Computed values

| Formula | Theory | Remark | Thermodynamic threshold energy at 0 K [eV] |
|---|---|---|---|
| gas-phase dissociative electron attachment e⁻ + AlMe(OEt) → AlMe + OEt⁻ | ωB97M-V//ωB97X-D3(BJ) | not checked against measurements | 1.61 |